Task: estimate the MACE-MPA-0 (machine-learned potential) result for CaNbO4 in P-1, no. 2.
Answer: Hill shear modulus 28.20 GPa, isotropic Young's modulus in the Voigt–Reuss–Hill (VRH) scheme 76.03 GPa, ν_VRH 0.348, aggregate compressional wave velocity V_P 5.691 km/s, transverse sound velocity v_t of the polycrystalline aggregate 2.749 km/s and elastic Debye temperature θ_D 376.3 K

Task: estimate the MACE-MPA-0+D3(BJ) (machine-learned potential) result for AlAs7Ga5In2Sb in Pm, no. 6.
Answer: Hill shear modulus 25.96 GPa, isotropic Young's modulus in the Voigt–Reuss–Hill (VRH) scheme 68.42 GPa, highest phonon frequency at q = 0 for the cell used in the calculation 342.4 cm^-1, enthalpy of mixing ΔH_mix from the Pm end members In3Ga5As7Sb and Al3Ga5As7Sb 6.507 meV/atom, ν_VRH 0.318 and estimated Vickers hardness (empirical correlation) 3.920 GPa